Calculated properties

Within TASK, an O vacancy with 2 neighboring O replaced by 2 N, near the a-HfO₂/a-In₂O₃ interface (distance from interface 1 into the amorphous In₂O₃: 0.6 Å) (remark: one site in one model; the glass itself may hold the carrier; includes a wider rearrangement of the stack; an unsure charge correction; the same calculation in HSE06 missed its lab check) is found to have a transition level above valence band of amorphous In2O3 (+2/0) of 1.92 eV.